First-principles data

Within r²SCAN+SOC, a neutral Teᵢ center in Hg₂Te₇Zn₅ in I-4m2 (pure-element reservoirs, 28-atom supercell) (remark: doubtful: it includes the strain energy of another functional's geometry) is found to have a formation energy of 1.5 eV. Within r²SCAN+rVV10, a Ni_{Au} center in As₂AuCs₅ in R-3m (1/4 substitution) (remark: doubtful: the run may have ended in a false, metastable or unconverged electronic or spin state) is found to have a substitutional energy of 1.4 eV. The (100) surface of BaPdSiGe2 in I4mm (9.0 Å film) was studied in DFT-HSE06, where its density of states N(E) averaged over approximately E_F ± 0.2 eV equals 0.354 states/eV per atom. Ir₂K₃O₆ in R-3 was studied in DFT-HSE06, where its calculated largest energy gap near the Fermi level equals 0.689 eV and its calculated E_LUMO − E_HOMO equals 0.237 eV.